Calculated properties

* AlCl$_2$(a) → AlCl(a) + Cl(a) on the Ni(111) facet: harmonic transition-state theory on RPBE//rev-vdW-DF2 log10 k$_{fwd}$ (s⁻¹) at 200 °C 10.6, log10 k$_{fwd}$ (s⁻¹) at 300 °C 10.9, log10 k$_{fwd}$ (s⁻¹) at 400 °C 11.1, common logarithm of the rate constant of the back reaction in s⁻¹ per site, at 300 °C and unit coverages 10.4